Computed values

formula & symmetry & theory & longitudinal sound velocity v$_{l}$ (polycrystalline average) [km/s] & polycrystalline transverse sound velocity [km/s] & θ$_{D}$ from the elastic constants C$_{ij}$ [K] \\
\hline
TiSn$_{2}$O$_{6}$ & P4$_{2}$/mnm, #136 & r2SCAN, from the elastic constants & 7.64 & 4.14 & 595 \\
NiPdTe & Pnma & r2SCAN, from the elastic constants & 4.34 & 2.05 & 267 \\
W$_{3}$Si$_{4}$ & I4/mmm, #139 & r2SCAN, from the elastic constants & 6.64 & 4.10 & 560 \\
Zr$_{3}$Cu$_{4}$Si$_{4}$ & Immm, #71 & r2SCAN, from the elastic constants & 6.56 & 3.78 & 505 \\
ZnBeO$_{2}$ & Pna2$_{1}$, #33 & r2SCAN, from the elastic constants & 7.83 & 4.23 & 675 \\
CuTaO$_{3}$ & C2/m, #12 & r2SCAN+U, from the elastic constants & 3.85 & 2.10 & 269 \\
Ni$_{34}$Zr$_{3}$O$_{40}$ & I4/mmm, #139 & r2SCAN+U, from the elastic constants & 6.91 & 3.83 & 594 \\
ZnIn2SnP4 & I-4 & r2SCAN+rVV10, from the elastic constants & 5.16 & 2.86 & 326 \\